DFT results

r²SCAN+rVV10 predicts that a gain peak (mostly the antisymmetric N-H stretch of NH2 bonded to Si; the higher in wavenumber of 2 such) in the infrared difference spectrum (after less before, reacting groups only, field normal to the surface, 20 cm-1 line width) of the step N-H* + HfCl4 → N-HfCl3* + HCl on α-cristobalite SiO2(101) with a surface NH2 density of 4.9 nm⁻² (in-plane cell area of 1.6 nm²) (remark: such values missed their lab check in r2SCAN+rVV10; one of several forms of this termination; the product may have lower forms) has a harmonic wavenumber of 3591 cm-1.
r²SCAN+rVV10 gives the band of the Si-Cl stretch of Cl bonded to Si (mixed with the motion of the slab's own bonds; one mode per cell) at the reacting site after the step SiMe3Cl → SiMe3* + Cl* on p(2×2) asymmetric-dimer phase of bare Si(100) (in-plane cell area of 1.2 nm²) (remark: the product may have lower forms) a harmonic wavenumber of 512 cm-1 and a harmonic wavenumber with D in place of H of 511 cm-1.
r²SCAN+rVV10 predicts that the band of the bend of GeH bonded to two Ge (the higher in wavenumber of 2 such; one mode per cell) at the reacting site after the step GeH3* → GeH* + H2(g) (at two bonded surface atoms (Ge-GeH3 and Ge-H)) on otherwise H-saturated Ge(110) surface (in-plane cell area of 1.4 nm²) (remark: the product may have lower forms) has a harmonic wavenumber of 546 cm-1 and a harmonic wavenumber with D in place of H of 393 cm-1.
ωB97X-D3(BJ) predicts that gaseous GaCl(OH)⁻ (singlet, anion of: chloro(hydroxo)gallium) has a harmonic wavenumber (mode 1 of 6 in ascending order) of 174 cm-1, a harmonic wavenumber (mode 2 of 6 in ascending order) of 219 cm-1, a harmonic wavenumber (mode 3 of 6 in ascending order) of 449 cm-1, a harmonic wavenumber (mode 4 of 6 in ascending order) of 546 cm-1, a harmonic wavenumber (mode 5 of 6 in ascending order) of 772 cm-1 and a harmonic wavenumber (mode 6 of 6 in ascending order) of 3862 cm-1.
rev-vdW-DF2 gives the band of the C-O stretch of CO bonded to Mo (the higher in wavenumber of 2 such; one mode per cell) at the reacting site after the step Mo(CO)6 → Mo(CO)5* + CO on (0001) surface of β-Si3N4 bearing 6.0 NH2 and 6.0 NH per square nanometer (in-plane cell area of 1.5 nm²) (remark: such values missed their lab check in r2SCAN+rVV10; the product may have lower forms) a harmonic wavenumber of 2063 cm-1.
RPBE at r²SCAN's lattice gives a defect pair of interstitial H and C substituting for Al in alpha-Al2O3 (R-3c) (charge 0, C3 symmetry, local vibrational mode: the highest of 4, mainly a stretch of C-H) a harmonic wavenumber of 3599 cm-1.
HSE06 at r²SCAN's lattice gives a defect pair of a Zn-on-Ga antisite defect and N substituting for O in GaInO4Zn (P2/m) (Ga and Zn ordered in rows, charge +3, C1 symmetry, local vibrational mode: the 2nd highest of 3, an asymmetric O-N-O stretch) (remark: its lab check passed, but had no case like this) a harmonic wavenumber of 1031 cm-1.
DFT-r2SCAN predicts that interstitial C in monoclinic HfO2 (P21/c) (charge +4, C1 symmetry, local vibrational mode: the 3rd highest of 4) (remark: its lab check passed, but had no case like this; the structure may be metastable in r2SCAN) has a harmonic wavenumber of 984 cm-1 and a harmonic wavenumber (¹³C in place of ¹²C at the defect's C) of 956 cm-1.
DFT-r2SCAN gives a defect pair of a C interstitial and B substituting for Si in 4H-CSi (4H polytype, charge +1, Cs symmetry, local vibrational mode: the 2nd highest of 5) a harmonic wavenumber of 1117 cm-1 and a harmonic wavenumber (¹³C in place of ¹²C at the defect's C) of 1094 cm-1.
r²SCAN+rVV10 predicts that the band of the symmetric C-H stretch of CH3 bonded to Si (3 modes per cell) at the reacting site after the step O-H* + SiMe3(NMe2) → O-SiMe3* + HNMe2 on hydroxylated bixbyite-type In2O3(111) (3.4 bridging OH nm⁻²) (in-plane cell area of 1.8 nm²) (remark: such values missed their lab check in r2SCAN+rVV10; noisy force constants; the product may have lower forms) has a harmonic wavenumber (intensity-weighted mean) of 2988 cm-1, an anharmonic wavenumber (Morse estimate) of 2859 cm-1 and a harmonic wavenumber with D in place of H of 2147 cm-1.
ωB97X-D3(BJ) predicts that gaseous ReOF⁺ (quartet, cation of: fluorooxorhenium) has a harmonic wavenumber (mode 1 of 3 in ascending order) of 192 cm-1, a harmonic wavenumber (mode 2 of 3 in ascending order) of 773 cm-1 and a harmonic wavenumber (mode 3 of 3 in ascending order) of 1144 cm-1.
ωB97X-D3(BJ) predicts that gaseous YI3⁻ (doublet, anion of: yttrium triiodide) has a harmonic wavenumber (mode 1 of 6 in ascending order) of 17 cm-1, a harmonic wavenumber (mode 2 of 6 in ascending order) of 33 cm-1, a harmonic wavenumber (mode 3 of 6 in ascending order) of 36 cm-1, a harmonic wavenumber (mode 4 of 6 in ascending order) of 130 cm-1, a harmonic wavenumber (mode 5 of 6 in ascending order) of 219 cm-1 and a harmonic wavenumber (mode 6 of 6 in ascending order) of 220 cm-1.
ωB97X-D3(BJ) gives gaseous RhH2Cl⁺ (doublet, rearranged, cation of: chlorodihydridorhodium) (remark: a ground state's spin is unsure) a harmonic wavenumber (mode 1 of 6 in ascending order) of 468 cm-1, a harmonic wavenumber (mode 2 of 6 in ascending order) of 528 cm-1, a harmonic wavenumber (mode 3 of 6 in ascending order) of 532 cm-1, a harmonic wavenumber (mode 4 of 6 in ascending order) of 1000 cm-1, a harmonic wavenumber (mode 5 of 6 in ascending order) of 1882 cm-1 and a harmonic wavenumber (mode 6 of 6 in ascending order) of 2756 cm-1.
ωB97X-D3(BJ) gives gaseous MnOF2⁺ (triplet, cation of: difluorooxomanganese) a harmonic wavenumber (mode 1 of 6 in ascending order) of 131 cm-1, a harmonic wavenumber (mode 2 of 6 in ascending order) of 203 cm-1, a harmonic wavenumber (mode 3 of 6 in ascending order) of 261 cm-1, a harmonic wavenumber (mode 4 of 6 in ascending order) of 696 cm-1, a harmonic wavenumber (mode 5 of 6 in ascending order) of 835 cm-1 and a harmonic wavenumber (mode 6 of 6 in ascending order) of 902 cm-1.
r²SCAN+rVV10 gives the band of the Al-O stretch of OH bonded to Al (one mode per cell) on AlN(10-10), with one OH on each top Al and one H on each top N (0.9 nm² cell) a harmonic wavenumber of 807 cm-1 and a harmonic wavenumber with D in place of H of 818 cm-1.
RPBE at r²SCAN's lattice gives a N interstitial in wurtzite GaN (charge +1, Cs symmetry, local vibrational mode: the 2nd highest of 2, in a phonon gap) (remark: its lab check passed, but had no case like this) a harmonic wavenumber of 394 cm-1.